First-principles data

Within HSE06-D3//r²SCAN+rVV10, C2F6 adsorbed on α-cristobalite SiO2(101) with 4.9 × 10¹⁴ single silanols per cm² (coverage 0.61 per nm², intact) (remark: the same calculation in r2SCAN+rVV10 missed its lab check) is found to have an E_ad (negative values indicate attraction to the surface) of -0.22 eV.
Within RPBE-D3//r²SCAN+rVV10, SiMe2(NMe2)2 adsorbed on hydroxylated monoclinic HfO2(-111), with 2.3 terminal OH and 2.3 bridging OH per nm² (coverage 0.76 per nm², intact) (remark: not checked against measurements) is found to have an E_ad (negative values indicate attraction to the surface) of -1.21 eV.
CH4 on CH3-terminated Si(111), all top-layer Si dangling bonds capped by CH3 (coverage 0.87 per nm², intact) was studied in rev-vdW-DF2//r²SCAN+rVV10 (remark: not checked against measurements), where its E_ad (negative values indicate attraction to the surface) equals -0.10 eV.
Within ωB97M-V//r²SCAN+rVV10, Hf(OtBu)4 adsorbed on amorphous Al2O3 with 7.2 OH per nm² (coverage 0.45 per nm², intact) (remark: not checked against measurements; partly dissociated, with a bond stretched by over 18%; one small patch, and a learned potential made the glass; the surface is metastable, as it has a lower form; a bond of the surface opens) is found to have an E_ad (negative values indicate attraction to the surface) of -2.38 eV.